Computed values

thermal ALD of RhSi on Si-terminated MnP-type RhSi(011) (axes b < a < c) from Rh(acac)(CO)2, then SiH4, doses: 10 Pa for 2 s then 100 Pa for 10 s, with 5 s purges, acac: acetylacetonate by a mean-field microkinetic model on rev-vdW-DF2 (worse than guessing on published processes) (remark: this model missed its lab check; growth from the precursor alone may be false; the precursor already loosens a ligand as it lands; the model has no sink for the precursor's carbon, so any that stays limits growth; saturation is unsure, as dense layers rebuild the surface; no growth of RhSi, with solid C favoured; that may be false, as this functional puts deposition too far uphill) → net GPC (Rh, 100 °C) 0.00 atoms/nm², net GPC (Si, 100 °C) 0.00 atoms/nm²
rhodium thermal ALD on a Rh(111) substrate with [Rh(hfac)(CO)2] as precursor and HI and H2 as first and second co-reactants, doses: 10 Pa for 2 s then 100 Pa for 10 s then 100 Pa for 10 s, with 5 s purges, hfac: hexafluoroacetylacetonate by a mean-field microkinetic model on RPBE//rev-vdW-DF2 (worse than guessing on published processes) (remark: this model missed its lab check; the model has no sink for the precursor's carbon, so any that stays limits growth; self-limited growth; the cycles swing, perhaps falsely, and their mean is taken) → net GPC (Rh, 300 °C) 0.20 atoms/nm²